Computed values

- Ba4AgIn [P4/mmm], Pb substituting for Ag, 1 in 4: r2SCAN electronic DOS in a window of about ±0.4 eV centered on the Fermi energy 0.886 states/eV per atom